formula, symmetry, method, result
cubic Sc4O3N, No. 221, r2SCAN, CIE L* 95; redness (a*) -3; b* 11; C* (CIELAB color) 12
orthorhombic AgBa4Te3, No. 47, r2SCAN+rVV10, "plasma frequency 1.71 eV; vF,rms 2.56 ×10⁵ m/s; figure of merit ρ0λ 45.9 ×10⁻¹⁶ Ω m²; ħω_p,min 1.43 eV; plasma frequency along the direction where it is highest 2.17 eV; ρλ product along the best axis 29.1 ×10⁻¹⁶ Ω m²"
orthorhombic TaZrP, No. 62, r2SCAN, C11 323 GPa; C12 155 GPa; C13 92.0 GPa; C22 293 GPa; C23 126 GPa; C33 345 GPa
MgIr2Si2, I4/mmm, r2SCAN, DOS(EF) 0.36 per eV per atom
tetragonal GaPdBaGe2, No. 119, r2SCAN, ρλ product along the least favorable axis 32.8 ×10⁻¹⁶ Ω m²
trigonal SnInLiF6, No. 163, r2SCAN shifted to the HSE06 gap, long-wavelength limit of the optical refractive index n∞ 1.65; ε_inf 2.71; refractive index at 589 nm 1.68; zero-frequency electronic birefringence Δn(0) 0.002; birefringence Δn at 589 nm 0.002; Abbe number Vd 27
scrutinyite-type SnO2, -, r2SCAN, effective mass of holes in the a direction 3.2 m_e; mh* along b 3.2 m_e; hole effective mass along [001] 12 m_e
orthorhombic RhBaOF4, No. 57, r2SCAN, "plasma frequency 0.57 eV; vF,rms 1.29 ×10⁵ m/s; figure of merit ρ0λ 218 ×10⁻¹⁶ Ω m²; ħω_p,min 0.07 eV; plasma frequency along the direction where it is highest 0.96 eV; ρλ product along the best axis 80.9 ×10⁻¹⁶ Ω m²"